With DFT (r2SCAN), we obtain for Ti₅Ta₅Ge₆ (space group #38) a cell volume per atom of 16.1 A^3/atom.